Relaxed structures from a DFT study of interstitial O near the interface of amorphous SiO2 on amorphous InGaZnO4

They can include metastable forms and reference structures, such as a clean host or a free molecule. Learned potentials proposed many of the starting structures, and made any amorphous part.

A periodic cell (Ga20In20O151Si35Zn20, charge -1, net moment 1 μB), relaxed in HSE06:
246
Lattice="11 0 0 0 11 0 0 0 26.3236" pbc="T T T"
O 6.882 4.542 0.002
O 7.624 9.94 0.15
Si 9.316 10.036 0.092
O 9.755 0.517 0.357
O 6.731 1.88 0.38
O 1.561 7.486 0.538
Zn 8.874 2.126 0.607
O 4.652 3.748 0.551
Zn 0.443 5.783 0.647
Ga 6.3 0.147 0.711
O 2.191 2.497 0.736
O 2.181 10.464 0.823
In 5.391 5.784 0.91
O 9.534 6.033 1.005
O 6.644 7.442 1.132
O 9.983 9.025 1.192
In 8.618 7.57 1.899
Zn 3.004 3.865 2.02
Ga 0.975 8.672 1.971
In 1.968 0.997 2.223
O 9.091 3.176 2.191
O 1.08 4.715 2.227
O 6.11 10.737 2.463
O 4.357 5.376 2.679
Zn 4.687 9.345 2.755
Ga 10.714 3.582 2.904
O 2.771 8.431 2.855
O 6.036 2.791 3.123
O 0.027 7.439 3.113
O 0.818 10.222 3.133
O 0.48 1.97 3.309
O 3.581 10.912 3.338
O 3.168 2.508 3.468
Zn 7.923 2.45 3.518
O 8.206 8.486 3.691
Ga 5.613 4.455 3.767
Zn 3.714 6.957 3.773
Zn 7.467 10.247 3.851
In 5.11 1.171 4.009
O 7.069 5.55 3.985
Zn 0.826 5.864 4.011
O 8.647 0.739 4.227
Ga 2.316 9.833 4.175
O 5.2 8.161 4.26
O 10.376 4.493 4.521
In 10.719 0.562 4.656
In 10.005 8.114 4.804
Zn 6.889 7.34 4.884
O 2.502 6.097 4.994
Ga 2.655 2.185 5.223
O 6.197 10.822 5.237
O 1.842 0.529 5.405
O 4.827 4.481 5.427
O 7.385 2.966 5.454
In 8.333 4.869 5.57
O 2.764 8.983 5.705
O 10.68 9.776 5.72
O 4.367 1.857 5.929
O 8.673 6.908 5.875
Zn 5.085 9.3 5.98
O 0.309 6.969 6.094
O 10.212 1.811 6.3
O 1.962 3.55 6.296
Zn 10.953 3.622 6.278
Ga 3.286 4.952 6.335
In 8.04 1.155 6.362
Ga 2.024 7.492 6.532
Ga 5.715 3.357 6.67
O 6.256 7.9 6.933
O 9.621 4.722 7.299
In 2.11 10.45 7.27
O 6.857 4.686 7.384
O 8.269 10.383 7.376
O 3.282 6.424 7.463
Ga 10.12 6.575 7.495
O 6.243 1.714 7.605
Zn 10.142 9.747 7.601
O 4.303 10.124 7.607
Ga 4.585 0.928 7.73
O 4.107 3.876 7.9
Ga 7.59 8.748 7.884
O 1.647 8.565 8.13
O 2.818 1.275 8.176
Zn 10.489 1.63 8.325
Zn 5.393 6.764 8.293
O 9.298 8.059 8.264
O 8.595 2.127 8.449
O 0.411 10.934 8.425
Ga 2.481 3.033 8.493
Ga 8.043 3.935 8.594
O 0.645 3.215 8.813
O 0.492 6.103 8.75
Ga 6.918 1.407 9.421
In 2.305 7.017 9.463
O 4.314 7.763 9.617
O 6.896 9.098 9.57
O 5.099 0.728 9.713
Ga 10.806 4.665 9.653
Zn 4.952 4.195 9.804
O 6.709 3.234 9.867
O 8.961 4.927 9.871
In 4.815 9.679 9.884
O 6.147 5.924 10.015
Zn 0.984 9.744 10.035
O 3.209 3.084 10.275
O 3.484 5.654 10.605
O 2.845 10.227 10.763
O 10.322 10.415 10.795
O 7.729 0.682 10.913
In 8.448 9.545 10.871
Ga 7.816 5.979 11.039
In 3.167 1.204 11.06
O 1.371 8.071 11.106
O 0.537 5.015 11.319
Ga 4.888 6.766 11.341
O 9.772 2.584 11.417
O 9.057 7.363 11.423
Zn 2.402 4.356 11.529
Ga 10.553 0.953 11.805
In 7.734 2.723 11.767
O 1.263 1.618 11.999
O 4.674 8.598 12.097
O 5.706 2.53 12.307
O 6.628 6.893 12.343
In 0.059 6.954 12.293
O 7.524 4.71 12.432
Zn 10.591 3.888 12.622
O 7.471 9.456 12.704
In 2.646 8.919 12.77
O 3.6 1.233 13.126
O 4.413 5.676 13.088
O 9.874 0.075 13.347
Zn 7.865 0.241 13.443
O 2.078 6.887 13.428
Zn 8.335 7.849 13.438
Si 5.134 1.626 13.549
O 2.309 4.194 13.478
O 10.156 5.546 13.625
O 10.243 8.409 13.623
Ga 5.701 9.266 13.578
O 5.908 0.193 13.667
In 5.939 4.354 13.831
O 1.273 10.104 13.758
O 8.19 2.124 13.914
Si 2.994 5.634 13.923
In 1.851 2.093 14.006
Si 10.724 9.876 14.098
O 10.809 2.718 14.16
O 4.004 9.283 14.55
O 5.193 2.657 14.761
O 6.677 8.177 14.762
Si 9.387 2.564 14.928
Si 9.675 5.476 15.165
O 6.228 5.54 15.408
O 8.597 6.681 15.393
O 8.983 4.047 15.474
O 3.292 5.662 15.515
Si 6.974 6.89 15.699
O 10.243 10.039 15.653
O 2.103 1.973 15.968
O 10.943 5.658 16.142
Si 4.026 9.719 16.117
O 9.608 1.562 16.174
O 5.293 10.699 16.304
Si 9.421 0.022 16.628
O 2.702 10.484 16.625
O 7.824 10.764 16.579
Si 3.517 5.137 17.027
O 4.361 3.782 17.072
O 4.297 8.472 17.09
Si 2.446 1.004 17.171
O 6.688 7.285 17.242
Si 6.44 0.222 17.284
O 6.28 1.826 17.436
O 2.02 4.923 17.643
Si 0.509 5.494 17.63
Si 4.924 2.568 17.946
Si 5.241 7.481 17.936
O 3.753 1.461 18.031
O 4.346 6.142 17.998
O 9.935 10.776 18.134
O 1.248 0.998 18.255
O 0.519 6.981 18.283
O 10.529 4.54 18.504
O 6.343 10.562 18.763
Si 10.89 0.714 19.036
O 10.031 2.059 19.309
O 5.316 3.13 19.42
O 5.644 8.089 19.394
O 2.546 8.113 19.618
Si 1.109 7.369 19.719
Si 10.301 3.569 19.77
Si 5.785 9.622 19.935
O 0.231 0.005 20.44
O 4.268 9.977 20.396
O 3.085 3.981 20.493
O 0.109 8.372 20.497
O 1.319 6.022 20.572
O 0.616 3.519 20.695
Si 4.672 3.852 20.686
O 9.081 4.099 20.714
O 5.208 5.371 20.872
Si 3.268 8.818 20.891
Si 1.735 4.572 21.114
Si 0.545 9.705 21.32
O 6.675 9.79 21.265
O 2.105 9.555 21.733
O 3.992 7.655 21.772
O 4.979 3.003 22.023
Si 4.966 6.406 22.084
Si 8.808 3.941 22.297
O 6.436 6.938 22.442
O 7.55 2.976 22.55
O 1.869 4.734 22.71
O 10.758 9.81 22.701
O 8.857 8.007 22.836
Si 6.707 10.344 22.801
O 6.04 0.814 22.913
Si 6.104 2.412 23.008
O 10.152 3.427 23.027
O 8.496 5.381 23.023
O 8.284 10.566 23.138
Si 7.816 6.851 23.228
O 4.33 5.555 23.332
Si 9.389 9.435 23.419
O 6.045 9.326 23.837
Si 2.882 5.067 23.907
O 5.777 2.898 24.517
Si 10.566 3.447 24.598
O 2.345 6.36 24.734
O 0.733 2.361 24.849
O 2.946 3.706 24.793
O 7.562 6.896 24.835
O 9.686 9.344 24.993
O 2.988 0.931 25.104
O 2.832 9.091 25.087
O 10.893 4.934 25.196
O 9.136 3.176 25.345
Si 2.247 2.369 25.445
In 6.176 8.442 25.642
In 8.704 5.262 25.657
Si 2.748 7.584 25.719
Si 3.18 10.491 25.884
Si 5.959 3.203 26.093
O 4.301 7.272 26.185
O 4.786 10.317 26.317

A periodic cell (Ga20In20O151Si35Zn20, charge -2), relaxed in HSE06:
246
Lattice="11 0 0 0 11 0 0 0 26.3236" pbc="T T T"
O 6.89 4.537 0.002
O 7.622 9.934 0.137
Si 9.312 10.014 0.087
O 9.757 0.499 0.317
O 6.732 1.874 0.346
O 4.651 3.749 0.519
O 1.551 7.486 0.529
Zn 8.882 2.107 0.59
Zn 0.454 5.774 0.64
Ga 6.296 0.146 0.689
O 2.192 2.498 0.708
O 2.18 10.479 0.791
In 5.395 5.773 0.925
O 9.547 6.026 1
O 6.664 7.417 1.131
O 9.975 9.013 1.195
In 8.636 7.543 1.934
Zn 2.987 3.864 2.018
Ga 0.951 8.648 1.984
In 1.96 0.994 2.2
O 9.079 3.181 2.152
O 1.078 4.714 2.212
O 6.107 10.735 2.434
O 4.337 5.361 2.67
O 2.741 8.417 2.841
Zn 4.689 9.339 2.759
Ga 10.701 3.587 2.88
O 6.016 2.797 3.092
O 10.986 7.428 3.12
O 0.801 10.214 3.109
O 0.445 1.959 3.251
O 3.572 10.894 3.296
O 3.143 2.485 3.431
Zn 7.912 2.47 3.492
O 8.203 8.504 3.685
Ga 5.607 4.455 3.767
Zn 3.684 6.947 3.767
Zn 7.454 10.257 3.847
O 7.062 5.557 3.948
In 5.09 1.169 3.972
Zn 0.804 5.862 4.041
O 8.639 0.75 4.209
O 5.183 8.134 4.229
Ga 2.302 9.837 4.157
O 10.356 4.498 4.487
In 10.716 0.565 4.629
In 9.99 8.129 4.83
Zn 6.874 7.342 4.874
O 2.487 6.104 4.998
Ga 2.635 2.187 5.206
O 6.143 10.793 5.185
O 1.836 0.518 5.352
O 7.401 2.992 5.399
O 4.816 4.503 5.423
In 8.33 4.889 5.565
O 2.736 8.972 5.678
O 10.682 9.794 5.725
O 8.634 6.928 5.849
O 4.359 1.877 5.867
Zn 5.055 9.282 5.955
O 0.298 6.976 6.102
O 1.93 3.58 6.196
In 8.086 1.202 6.34
O 10.245 1.813 6.279
Zn 10.953 3.637 6.264
Ga 3.263 4.94 6.35
Ga 2.023 7.49 6.543
Ga 5.705 3.369 6.646
O 6.235 7.901 6.918
In 2.071 10.446 7.248
O 9.644 4.753 7.264
O 8.249 10.396 7.332
O 6.86 4.682 7.352
O 6.237 1.711 7.491
O 3.278 6.423 7.471
Ga 10.143 6.578 7.53
Ga 4.561 0.918 7.648
Zn 10.126 9.775 7.613
O 4.261 10.112 7.553
O 4.068 3.857 7.897
Ga 7.578 8.755 7.857
O 2.784 1.299 8.027
O 1.658 8.566 8.131
O 9.296 8.077 8.229
Zn 10.492 1.654 8.341
Zn 5.405 6.792 8.324
O 8.595 2.167 8.362
O 0.397 10.944 8.45
Ga 2.49 2.986 8.589
Ga 8.009 3.949 8.608
O 0.653 3.23 8.828
O 0.504 6.114 8.782
Ga 6.886 1.404 9.283
In 2.322 7.034 9.492
O 6.886 9.061 9.543
O 5.087 0.728 9.558
Ga 10.802 4.676 9.674
O 4.327 7.779 9.66
O 6.677 3.202 9.824
Zn 4.926 4.221 9.798
O 8.96 4.949 9.828
In 4.815 9.705 9.864
O 6.136 5.885 9.982
Zn 1.042 9.819 10.103
O 3.211 3.069 10.334
O 3.48 5.663 10.639
O 7.748 0.609 10.671
In 8.448 9.572 10.836
O 2.908 10.316 10.816
O 10.362 10.393 10.878
Ga 7.778 5.899 11.092
O 1.386 8.091 11.128
In 3.405 1.253 11.289
O 9.737 2.476 11.417
O 0.454 5.001 11.377
Ga 4.959 6.804 11.399
O 9.039 7.345 11.379
Zn 2.341 4.382 11.547
In 7.644 2.456 11.748
Ga 10.629 0.938 11.884
O 5.545 1.991 12.016
O 1.346 1.581 12.079
O 4.684 8.654 12.141
O 7.732 4.421 12.34
In 0.022 6.978 12.318
O 6.625 6.711 12.375
Zn 10.248 3.946 12.59
O 7.436 9.584 12.665
In 2.665 8.891 12.794
O 4.363 5.777 13.115
Zn 8.19 7.835 13.232
O 9.92 0.071 13.43
O 3.597 1.26 13.433
O 2.316 4.224 13.502
O 2.01 6.895 13.475
Si 5.187 1.648 13.573
O 10.123 8.393 13.626
Ga 5.717 9.316 13.614
Zn 7.916 0.151 13.72
In 6.154 4.774 13.699
O 10.025 5.607 13.672
O 1.262 9.967 13.822
O 5.939 0.23 13.95
O 8.198 2.054 13.948
Si 2.967 5.665 13.949
In 1.799 2.203 14.061
O 10.758 2.798 14.135
Si 10.706 9.809 14.134
O 5.475 2.956 14.426
O 4.032 9.242 14.608
O 6.832 8.243 14.748
Si 9.372 2.568 14.944
Si 9.667 5.48 15.243
O 8.952 4.042 15.513
O 3.28 5.702 15.541
O 6.263 5.692 15.466
O 8.678 6.683 15.698
O 10.238 9.987 15.703
Si 7.071 7.007 15.779
O 2.017 2.036 16.042
O 0.028 5.561 16.121
O 9.65 1.549 16.179
Si 3.987 9.697 16.162
O 5.284 10.607 16.441
Si 9.441 0.015 16.645
O 2.682 10.53 16.613
O 7.836 10.777 16.589
O 4.396 3.76 16.99
Si 3.564 5.131 17.016
Si 2.418 1.033 17.193
O 4.153 8.441 17.158
Si 6.457 0.2 17.327
O 6.659 7.483 17.27
O 6.268 1.806 17.418
Si 0.572 5.465 17.619
O 2.087 4.906 17.686
Si 4.927 2.574 17.923
O 3.741 1.489 18.036
O 4.426 6.099 18.003
Si 5.2 7.513 17.954
O 9.93 10.779 18.162
O 1.263 0.971 18.325
O 0.566 6.966 18.253
O 10.572 4.537 18.506
O 6.405 10.586 18.832
Si 10.882 0.712 19.068
O 10.031 2.065 19.323
O 5.321 3.169 19.384
O 5.591 8.109 19.427
O 2.568 8.12 19.619
Si 1.134 7.368 19.694
Si 10.318 3.576 19.768
Si 5.791 9.634 19.967
O 4.276 10.009 20.429
O 0.185 0.007 20.484
O 3.095 3.972 20.507
O 0.124 8.37 20.465
O 1.339 6.025 20.556
O 0.627 3.52 20.702
Si 4.685 3.86 20.671
O 9.095 4.119 20.702
O 5.208 5.381 20.869
Si 3.279 8.831 20.894
Si 1.745 4.577 21.111
Si 0.541 9.69 21.321
O 6.682 9.767 21.298
O 2.104 9.562 21.724
O 3.989 7.665 21.785
O 5.013 2.988 21.989
Si 4.963 6.413 22.083
Si 8.818 3.938 22.282
O 6.432 6.939 22.443
O 7.575 2.952 22.522
O 1.866 4.758 22.705
O 10.771 9.755 22.714
O 8.853 7.987 22.827
Si 6.722 10.333 22.825
O 6.059 0.806 22.928
Si 6.126 2.407 22.993
O 10.163 3.431 23.011
O 8.483 5.368 23.011
Si 7.811 6.837 23.229
O 8.302 10.551 23.151
O 4.332 5.552 23.325
Si 9.395 9.404 23.426
Si 2.884 5.068 23.904
O 6.058 9.317 23.858
O 5.797 2.921 24.489
Si 10.571 3.443 24.585
O 2.356 6.354 24.743
O 0.736 2.355 24.824
O 2.95 3.694 24.762
O 7.565 6.88 24.833
O 9.684 9.299 24.998
O 2.994 0.928 25.069
O 2.837 9.082 25.075
O 10.897 4.928 25.186
O 9.14 3.168 25.326
Si 2.251 2.362 25.422
In 8.709 5.251 25.666
Si 2.75 7.584 25.727
In 6.184 8.427 25.661
Si 3.183 10.491 25.863
Si 5.963 3.206 26.075
O 4.302 7.272 26.2
O 4.788 10.318 26.288

A periodic cell (Ga20In20O151Si35Zn20, charge -2), relaxed in HSE06:
246
Lattice="11 0 0 0 11 0 0 0 26.3236" pbc="T T T"
O 6.867 4.556 0.017
Si 9.301 10.059 0.076
O 7.612 9.957 0.163
O 9.742 0.548 0.284
O 6.716 1.894 0.412
O 4.634 3.766 0.548
O 1.544 7.523 0.533
Zn 8.851 2.137 0.6
Zn 0.439 5.828 0.593
Ga 6.268 0.155 0.697
O 2.169 2.521 0.717
O 2.2 10.505 0.815
In 5.37 5.791 0.949
O 9.539 6.074 0.979
O 6.654 7.424 1.091
O 9.979 9.07 1.18
In 8.617 7.606 1.875
Zn 2.939 3.881 2.035
Ga 0.932 8.712 1.987
O 8.992 3.282 2.124
In 1.905 1.025 2.222
O 1.022 4.751 2.181
O 6.002 10.767 2.439
O 4.255 5.412 2.675
Ga 10.636 3.633 2.828
Zn 4.549 9.4 2.756
O 2.675 8.486 2.882
O 5.932 2.874 3.123
O 10.929 7.475 3.088
O 0.742 10.268 3.107
O 0.316 1.984 3.167
O 3.494 10.938 3.381
O 3.039 2.513 3.455
Zn 7.813 2.582 3.463
O 8.119 8.577 3.602
Ga 5.508 4.523 3.804
Zn 3.607 7.006 3.773
Zn 7.402 10.334 3.816
O 6.974 5.622 3.852
Zn 0.764 5.901 3.933
In 5.023 1.222 3.967
O 8.517 0.891 4.174
O 5.099 8.21 4.247
Ga 2.183 9.94 4.262
O 10.295 4.56 4.444
In 10.612 0.659 4.615
Zn 6.787 7.404 4.794
In 9.888 8.154 4.767
O 2.369 6.18 4.962
O 6.145 10.893 5.21
Ga 2.565 2.173 5.276
O 1.687 0.551 5.368
In 8.364 4.995 5.382
O 7.296 3.212 5.472
O 4.737 4.674 5.47
O 10.396 9.874 5.627
O 4.344 1.987 5.813
O 8.485 6.999 5.766
O 2.582 9.035 5.768
Zn 5.029 9.32 5.939
O 1.81 3.645 6.104
O 0.123 7.005 6.104
O 10.074 1.932 6.231
In 7.922 1.288 6.295
Zn 10.861 3.713 6.269
Ga 3.103 4.987 6.32
Ga 1.838 7.533 6.522
Ga 5.619 3.563 6.704
O 6.167 7.943 6.95
O 9.459 4.836 7.258
O 8.111 10.549 7.427
O 6.18 1.913 7.492
O 2.962 6.399 7.467
Zn 9.993 9.846 7.518
O 4.284 10.197 7.486
In 2.069 10.461 7.522
Ga 4.545 1.02 7.587
O 6.614 4.926 7.611
Ga 10.047 6.641 7.586
O 2.731 1.44 7.733
Ga 7.469 8.872 7.834
O 3.961 3.897 7.935
O 9.169 8.144 8.211
O 1.433 8.534 8.162
Zn 10.369 1.704 8.263
O 0.208 0.011 8.363
O 8.502 2.272 8.388
Zn 5.688 6.658 8.416
Ga 2.431 2.963 8.621
Ga 7.962 4.056 8.572
O 0.598 3.253 8.784
O 0.347 6.159 8.867
Ga 6.828 1.52 9.314
In 2.285 6.991 9.43
O 5.075 0.808 9.479
O 6.781 9.125 9.534
O 4.323 7.671 9.597
Ga 10.805 4.647 9.722
In 4.668 9.713 9.71
O 2.59 10.478 9.777
O 6.642 3.318 9.9
Zn 4.815 3.962 9.866
O 8.967 4.859 9.915
Zn 0.846 9.64 10.015
O 3.137 2.829 10.364
O 6.315 6.092 10.357
O 3.479 5.452 10.518
O 7.691 0.779 10.749
In 8.288 9.76 10.763
O 10.257 10.325 10.865
In 3.184 0.886 11.229
Ga 7.949 5.83 11.182
O 1.482 8.036 11.187
Ga 4.778 6.598 11.273
O 0.567 4.942 11.375
O 9.817 2.48 11.512
Zn 2.425 4.186 11.591
O 9.017 7.243 11.625
In 7.762 2.649 11.806
O 4.255 10.133 11.816
Ga 10.581 0.839 11.908
O 1.31 1.361 12.131
O 5.779 2.514 12.388
In 0.146 6.878 12.395
O 7.637 4.638 12.546
O 4.79 7.849 12.541
O 7.41 9.539 12.613
Zn 10.611 3.825 12.704
In 2.818 8.703 12.919
O 4.436 5.32 13.064
Ga 5.555 9.478 13.164
O 3.652 1.357 13.28
Zn 8.412 7.983 13.375
O 2.24 4.076 13.536
O 2.15 6.714 13.489
O 9.922 10.941 13.462
Si 5.204 1.657 13.656
O 10.21 5.471 13.713
O 10.319 8.31 13.715
Zn 7.919 0.137 13.752
O 5.986 0.238 13.82
O 1.377 9.938 13.811
In 6.073 4.322 13.95
O 8.275 2.044 14.016
Si 3.062 5.442 13.954
In 1.885 2.01 14.125
O 10.871 2.609 14.196
Si 10.836 9.764 14.182
O 6.984 7.935 14.597
O 4.141 9.306 14.558
O 5.342 2.649 14.89
Si 9.479 2.48 15.012
Si 9.826 5.383 15.283
O 3.418 5.514 15.534
O 6.429 5.467 15.535
O 9.128 3.951 15.591
Si 7.216 6.825 15.733
O 8.84 6.552 15.77
O 10.395 9.941 15.752
O 2.119 1.97 16.109
O 0.206 5.485 16.125
Si 4.143 9.703 16.117
O 9.754 1.472 16.247
O 5.408 10.656 16.383
O 2.813 10.477 16.613
O 7.943 10.715 16.574
Si 9.549 10.935 16.689
Si 3.661 5.075 17.068
O 4.331 8.44 17.095
Si 2.537 0.953 17.246
O 4.484 3.715 17.16
O 6.782 7.401 17.195
Si 6.573 0.172 17.324
O 6.408 1.771 17.52
Si 0.666 5.435 17.649
O 2.187 4.909 17.75
Si 5.344 7.482 17.899
Si 5.038 2.495 18.017
O 4.515 6.106 17.981
O 3.859 1.396 18.093
O 10.011 10.705 18.213
O 0.599 6.947 18.253
O 1.371 0.855 18.368
O 10.65 4.51 18.517
O 6.507 10.508 18.801
Si 10.969 0.66 19.096
O 10.134 2.03 19.296
O 5.719 8.055 19.388
O 5.398 3.052 19.505
O 2.605 8.112 19.584
Si 1.175 7.359 19.688
Si 10.371 3.54 19.768
Si 5.875 9.578 19.939
O 4.351 9.954 20.371
O 3.126 3.947 20.5
O 1.388 6.014 20.546
O 0.178 8.36 20.476
O 0.23 10.999 20.54
O 0.656 3.512 20.735
Si 4.707 3.806 20.726
O 9.113 4.051 20.673
O 5.247 5.323 20.905
Si 3.332 8.808 20.856
Si 1.785 4.569 21.113
Si 0.604 9.668 21.347
O 6.735 9.752 21.285
O 4.023 7.632 21.744
O 2.178 9.55 21.708
O 4.961 2.972 22.082
Si 4.996 6.393 22.084
Si 8.817 3.933 22.256
O 6.455 6.952 22.422
O 7.547 2.986 22.523
O 1.909 4.769 22.703
O 8.882 7.997 22.815
O 10.848 9.708 22.751
Si 6.781 10.336 22.802
O 6.102 0.799 22.923
O 8.51 5.384 22.943
Si 6.126 2.398 23.029
O 10.148 3.419 23.007
O 8.367 10.569 23.098
Si 7.838 6.842 23.201
O 4.36 5.578 23.357
Si 9.433 9.407 23.415
O 6.129 9.321 23.844
Si 2.904 5.091 23.916
O 5.809 2.883 24.537
Si 10.554 3.462 24.578
O 2.352 6.377 24.745
O 0.73 2.386 24.824
O 2.953 3.722 24.785
O 7.579 6.872 24.805
O 9.661 9.322 24.997
O 2.977 0.955 25.075
O 2.818 9.111 25.075
O 10.876 4.954 25.163
O 9.126 3.189 25.328
Si 2.24 2.391 25.432
In 6.182 8.431 25.64
In 8.685 5.26 25.675
Si 2.741 7.612 25.728
Si 3.173 10.518 25.863
Si 5.949 3.217 26.113
O 4.289 7.299 26.205
O 4.785 10.336 26.251

A periodic cell (Ga20In20O151Si35Zn20, charge -1, net moment 1 μB), relaxed in HSE06:
246
Lattice="11 0 0 0 11 0 0 0 26.3236" pbc="T T T"
Si 9.311 10.07 0.089
O 7.621 9.961 0.173
O 9.752 0.552 0.339
O 6.718 1.896 0.412
O 1.552 7.512 0.537
Zn 8.847 2.145 0.597
O 4.64 3.761 0.557
Zn 0.439 5.821 0.593
Ga 6.274 0.157 0.705
O 2.166 2.511 0.723
O 2.178 10.482 0.822
In 5.377 5.793 0.932
O 9.536 6.064 0.983
O 6.647 7.437 1.107
O 9.99 9.063 1.182
In 8.617 7.606 1.867
Zn 2.961 3.876 2.015
Ga 0.94 8.719 1.969
O 9.016 3.263 2.144
In 1.908 1.018 2.218
O 1.034 4.743 2.186
O 6.022 10.772 2.454
O 4.277 5.414 2.672
Zn 4.572 9.397 2.748
Ga 10.658 3.621 2.841
O 2.693 8.486 2.88
O 5.959 2.863 3.144
O 10.952 7.478 3.09
O 0.75 10.265 3.123
O 0.366 1.992 3.227
O 3.506 10.94 3.379
O 3.07 2.518 3.454
Zn 7.834 2.551 3.465
O 8.136 8.563 3.616
Ga 5.524 4.52 3.793
Zn 3.629 7.003 3.765
Zn 7.417 10.322 3.82
O 6.996 5.613 3.874
Zn 0.781 5.9 3.914
In 5.039 1.214 3.979
O 8.537 0.873 4.194
Ga 2.208 9.917 4.244
O 5.118 8.212 4.256
O 10.319 4.546 4.464
In 10.629 0.64 4.632
Zn 6.81 7.397 4.802
In 9.91 8.15 4.765
O 2.386 6.166 4.955
Ga 2.574 2.174 5.242
O 6.17 10.894 5.231
O 1.719 0.54 5.397
In 8.382 4.975 5.378
O 7.298 3.189 5.515
O 4.751 4.651 5.46
O 10.43 9.858 5.656
O 4.337 1.962 5.839
O 8.519 6.982 5.79
O 2.601 9.024 5.763
Zn 5.054 9.319 5.946
O 0.143 6.999 6.104
O 1.839 3.61 6.167
In 7.923 1.263 6.309
O 10.085 1.909 6.253
Zn 10.869 3.692 6.28
Ga 3.125 4.987 6.302
Ga 1.854 7.522 6.516
Ga 5.631 3.532 6.691
O 6.188 7.94 6.961
O 9.456 4.819 7.271
O 6.168 1.878 7.54
O 2.972 6.389 7.465
Zn 10.011 9.839 7.542
O 4.296 10.181 7.51
In 2.065 10.455 7.451
O 8.13 10.54 7.456
Ga 4.54 1.004 7.615
O 6.6 4.905 7.629
Ga 10.033 6.636 7.559
O 2.745 1.389 7.841
Ga 7.492 8.859 7.85
O 3.975 3.893 7.911
O 9.187 8.138 8.232
O 1.468 8.548 8.165
Zn 10.367 1.686 8.274
O 0.245 0.001 8.388
O 8.5 2.259 8.409
Zn 5.697 6.629 8.39
Ga 2.406 3 8.537
Ga 7.965 4.045 8.572
O 0.58 3.261 8.761
O 0.34 6.174 8.859
Ga 6.83 1.504 9.341
In 2.28 6.992 9.422
O 5.059 0.782 9.569
O 4.337 7.64 9.592
O 6.804 9.11 9.554
Ga 10.793 4.657 9.699
In 4.71 9.668 9.696
Zn 4.81 3.954 9.807
O 6.635 3.307 9.914
O 8.958 4.856 9.926
O 2.657 10.397 9.889
Zn 0.859 9.638 9.995
O 3.122 2.868 10.301
O 6.326 6.091 10.362
O 3.458 5.446 10.493
O 7.707 0.765 10.771
In 8.302 9.741 10.795
O 10.273 10.316 10.864
In 3.191 0.94 11.111
Ga 7.951 5.83 11.194
Ga 4.767 6.558 11.232
O 1.493 8.047 11.201
O 0.56 4.95 11.354
O 9.832 2.491 11.489
Zn 2.391 4.182 11.54
O 9.01 7.246 11.658
In 7.785 2.664 11.783
Ga 10.593 0.849 11.87
O 4.399 9.878 11.919
O 1.321 1.404 12.071
O 5.812 2.45 12.395
In 0.143 6.89 12.363
O 4.771 7.885 12.489
O 7.622 4.634 12.553
Zn 10.627 3.824 12.688
O 7.496 9.543 12.678
O 4.48 5.42 13.034
In 2.767 8.736 12.981
O 3.672 1.201 13.149
Zn 8.47 7.988 13.438
O 9.951 10.995 13.449
O 2.329 4.058 13.485
O 2.159 6.722 13.474
Ga 5.705 9.321 13.452
Si 5.195 1.569 13.625
Zn 7.947 0.195 13.725
O 10.239 5.484 13.681
O 10.371 8.351 13.714
O 1.39 10.029 13.85
O 6.004 0.182 13.888
In 6.038 4.242 13.913
Si 3.086 5.456 13.923
O 8.276 2.092 14.005
In 1.914 1.974 14.056
O 10.892 2.645 14.204
Si 10.84 9.82 14.191
O 6.81 7.975 14.503
O 4.121 9.218 14.63
O 5.195 2.605 14.834
Si 9.487 2.524 15.004
Si 9.776 5.439 15.228
O 3.425 5.521 15.502
O 6.341 5.466 15.456
O 8.714 6.629 15.525
O 9.107 4.003 15.562
Si 7.081 6.841 15.643
O 10.358 9.982 15.746
O 2.157 1.959 16.028
O 0.086 5.624 16.148
O 9.723 1.514 16.242
Si 4.085 9.674 16.184
O 5.375 10.601 16.417
O 2.759 10.472 16.625
O 7.913 10.738 16.562
Si 9.515 10.978 16.692
Si 3.628 5.075 17.044
O 4.432 3.704 17.134
O 6.704 7.421 17.107
Si 2.503 0.972 17.217
O 4.245 8.429 17.181
Si 6.543 0.168 17.333
O 6.353 1.766 17.493
Si 0.612 5.486 17.649
O 2.133 4.945 17.683
Si 5.308 7.469 17.915
Si 4.992 2.497 18.01
O 4.506 6.077 17.972
O 3.815 1.396 18.088
O 9.973 10.74 18.213
O 1.302 0.938 18.298
O 0.572 6.979 18.288
O 10.623 4.527 18.509
O 6.509 10.511 18.811
Si 10.939 0.699 19.087
O 10.088 2.055 19.311
O 5.758 8.038 19.378
O 5.37 3.068 19.484
O 2.598 8.096 19.618
Si 1.155 7.372 19.725
Si 10.351 3.565 19.774
Si 5.886 9.564 19.945
O 4.358 9.931 20.359
O 0.266 0.026 20.51
O 3.117 3.986 20.48
O 0.17 8.39 20.502
O 1.344 6.02 20.576
O 0.651 3.514 20.721
Si 4.696 3.826 20.716
O 9.109 4.096 20.688
O 5.253 5.337 20.906
Si 3.33 8.808 20.878
Si 1.772 4.574 21.117
O 6.738 9.738 21.293
Si 0.611 9.706 21.35
O 2.183 9.571 21.719
O 4.031 7.638 21.765
O 4.949 2.984 22.068
Si 5.003 6.394 22.098
Si 8.813 3.953 22.271
O 6.463 6.953 22.441
O 7.534 3.016 22.526
O 1.912 4.746 22.708
O 10.838 9.772 22.744
O 8.891 8.02 22.83
Si 6.771 10.346 22.804
O 6.093 0.812 22.892
Si 6.114 2.409 23.016
O 10.145 3.42 23.009
O 8.524 5.4 22.984
O 8.352 10.588 23.111
Si 7.849 6.864 23.218
O 4.363 5.568 23.361
Si 9.435 9.439 23.419
Si 2.907 5.078 23.919
O 6.111 9.346 23.855
O 5.793 2.873 24.532
Si 10.556 3.457 24.579
O 2.353 6.367 24.744
O 0.729 2.377 24.827
O 2.955 3.713 24.796
O 7.588 6.901 24.823
O 9.68 9.359 25.001
O 2.975 0.943 25.092
O 2.821 9.103 25.079
O 10.881 4.947 25.168
O 9.127 3.187 25.329
Si 2.237 2.381 25.435
In 6.183 8.441 25.643
In 8.691 5.263 25.662
Si 2.744 7.601 25.724
Si 3.167 10.505 25.875
Si 5.948 3.214 26.104
O 4.295 7.293 26.198
O 6.865 4.556 26.321
O 4.776 10.328 26.292
